compound  space group  case  theory  calculated minimum direct band gap [eV]
Na2Mg2Si2O7  P-31m, #162  -  PBEsol  4.007
Al2PAs  Pmc21  at 2 GPa  DD-RSH-CAM  2.537